Simulation summary

We ran DFT-r2SCAN on an O atom (bonded to 4 In at 2.11 to 2.25 Å) in underdense amorphous InGaZnO<sub>4</sub> of density 5.24 g/cm³ (quenched sample no. 2, free of defects) (remark: such values missed their lab check; a learned potential made the glass) and found that its ¹⁷O quadrupole coupling constant (C_Q) is -2.27 MHz and its electric field gradient asymmetry parameter is 0.85.